DFT results

[r2SCAN+rVV10] Tl4CdBr6 (space group P4/mnc): calculated spin-orbit-corrected direct band-gap energy = 2.49 eV
[r2SCAN+rVV10] RbSnSbTe3 (space group P21/m): calculated spin-orbit-corrected direct band-gap energy = 0.77 eV
[r²SCAN] Pb3Al2F12 (space group P21/c): calculated spin-orbit-corrected direct band-gap energy = 5.21 eV
[r²SCAN] NaPbO(AsO4) (space group C2/c): calculated spin-orbit-corrected direct band-gap energy = 1.87 eV